Simulation summary

| Formula | Space group | Case | Method | Remark | Result |
|---|---|---|---|---|---|
| MgAl2O4 | Fd-3m | spinel structure, in shear on (111) along [11-2], other stresses relaxed | RPBE | - | true (Cauchy) shear stress when sheared by 1.4% 0.93 GPa; true (Cauchy) shear stress when sheared by 3.5% 2.25 GPa; true (Cauchy) shear stress when sheared by 7% 4.19 GPa; true (Cauchy) shear stress when sheared by 10.5% 5.81 GPa; true (Cauchy) shear stress when sheared by 14% 7.11 GPa; true (Cauchy) shear stress when sheared by 17.5% 8.15 GPa |
| NiAl | Pm-3m | pure shear stress on the (110) plane in the [1-10] direction | RPBE | past the first instability in r2SCAN | true (Cauchy) shear stress when sheared by 49% 16.8 GPa; true (Cauchy) shear stress when sheared by 52.5% 17.5 GPa; true (Cauchy) shear stress when sheared by 56% 17.3 GPa; true (Cauchy) shear stress when sheared by 59.5% 16.4 GPa |
| Pd2Al3 | P-3m1 | D5_13, shear on the (11-20) plane in the [0001] direction, remaining stresses relaxed to zero | RPBE | the indices depend on the axes' setting, which may be turned 180° about c from the usual one | true (Cauchy) shear stress when sheared by 1.4% 0.83 GPa; true (Cauchy) shear stress when sheared by 3.5% 2.07 GPa; true (Cauchy) shear stress when sheared by 7% 3.99 GPa; true (Cauchy) shear stress when sheared by 10.5% 5.70 GPa; true (Cauchy) shear stress when sheared by 14% 6.91 GPa; true (Cauchy) shear stress when sheared by 15.8% 7.33 GPa |
| InSb | F-43m | in shear on (111) along [-1-12], other stresses relaxed | GGA-PBEsol | - | true (Cauchy) shear stress when sheared by 21% 3.64 GPa; true (Cauchy) shear stress when sheared by 24.5% 3.96 GPa; true (Cauchy) shear stress when sheared by 26.7% 4.01 GPa; true (Cauchy) shear stress when sheared by 28% 4.00 GPa; true (Cauchy) shear stress when sheared by 29.8% 3.90 GPa; true (Cauchy) shear stress when sheared by 31.5% 3.60 GPa |